Calculated properties

At the AFQMC level, SiS2-type BeCl2 (using the r2SCAN-rVV10 relaxed structure) shows an E_coh of 3.77 eV/atom. In experiments on BeCl2 (phase not stated), the cohesive energy is 3.66 eV per atom (heats of formation).